Simulation summary

crystal; symmetry; system; functional; remark; result
HfZrO4 (hafnium zirconium oxide); Pc, No. 7; Sr substituting for Hf complexed with the O vacancy, polar orthorhombic phase, Hf and Zr in alternate (001) planes, charge -1, spin 1/2, on the O site with 2 Hf and 1 Zr at a mean 2.11 Å, about C1 symmetry, nucleus: Sr with 7 O at 2.33 to 2.89 Å, part of the defect, 3.67 Å from the atom with the most spin; PBEsol on HSE06 geometries; the sign means little, as η is near 1; quadrupole coupling eQVzz/h of ⁸⁷Sr 66.6 MHz
tetragonal SrTiO3; -; Ru substituting for Ti, charge +1, spin 3/2, about C1 symmetry, nucleus: Sr with 12 O at 2.66 to 2.85 Å, 3.4 Å from the atom with the most spin, mean of 3 alike; PBEsol on HSE06 geometries; some of the distortion may be the host's own; "quadrupole coupling eQVzz/h of ⁸⁷Sr 5.13 MHz; net spin on the atom (in its Voronoi cell) 0.004 electrons"